At the B3LYP-D4/C-PCM level, the third transition state in the aqueous cleavage of the Si-Si bond of SiF3-SiH3 (a cluster model of silicon) by water (helped by NH3) (3 further explicit waters, etchant at 1 mol/L, associative path; at this point: 2 H transfers) shows a length of the Si–Si bond to the leaving group of 4.243 Å and an imaginary frequency magnitude of 1018 cm-1. At the B3LYP-D4/C-PCM level, the intermediate in the aqueous oxidation of the Si-Si bond of SiF2-Si on an edge of a ten-atom cage cut from silicon and capped with H, as on a (100) face (a cluster model of silicon) by H2O2 with NH3 (3 further explicit waters, etchant at 1 mol/L, its parts already together, multistep oxidation; at this point: adduct) shows a length of the Si–Si bond to the leaving group of 2.356 Å, a new-bond length d(Si–O) of 1.814 Å and an angle of the new bond relative to the bond to the leaving group of 96 deg.